Computed values

## ZrTi3C2S2 (P3m1), neutral S vacancy (next to 6 Ti), 32-atom cell, from the pure elements
SevenNet-0 (machine-learned potential) results
formation energy: 3.07 eV